Calculated properties

[rev-vdW-DF2] atomic F adsorbed on Al-terminated RuAl(100) precovered with 9.3 Al per nm², 1.07 nm² cell: minimum bond length from adsorbed-species fluorine to surface aluminum = 1.69 Å
[DD-RSH-CAM] ScAl7N8 (#8), P on the N site, an ordered alloy, on the 2a site with 4 Al neighbours at a mean 1.94 Å (remark: a further charge may be stable): most positive thermodynamically stable charge state = 6 e, lowest stable net charge = 0.00 e
[r²SCAN+rVV10] Si0.5Ge0.5(100)-(2×1) surface with one H on each dimer atom, after I has replaced 0.8 H per nm², 1.23 nm² cell (remark: one random arrangement of the alloy; this method missed its lab check on level shifts): valence band maximum of the slab's upper half relative to vacuum = -5.33 eV, CBM of the slab's upper half vs. vacuum = -3.88 eV
[RPBE//rev-vdW-DF2] CH3C(CH2)(CH3)N adsorbed on Si-terminated hexagonal MoSi2(10-11) (remark: the same calculation in rev-vdW-DF2 missed its lab check): formation energy relative to CH4(g), NH3(g) and H2(g) = 4.25 eV